{"formula": "ordered Ge0.75Si0.25", "sg": "C2/m", "case": "+1.6% equibiaxial strain in (100), other strain components zero", "xc": "Tersoff (force field)", "ΔE vs. the undeformed cell [meV atom⁻¹]": 6.978, "avg. in-plane stress (+ = tension) [GPa]": 3.079}
{"formula": "Janus SnSSe", "sg": "P3m1", "case": "-2.4% biaxial strain in the (0001) plane", "xc": "PBE+D3(BJ)", "ΔE vs. the undeformed cell [meV atom⁻¹]": 11.96, "avg. in-plane stress (+ = tension) [GPa]": -3.457}